Simulation summary

| formula | case | theory | remark | E_seg vs. the same defect in bulk Si (negative = bound) [eV] |
|---|---|---|---|---|
| diffusion of the pair of substitutional As and a vacancy on Si sites along the Σ7 (321)[-111] symmetric tilt grain boundary in diamond-cubic Si | charge state 0 | DD-PBE0 | not checked against measurements | -2.31 |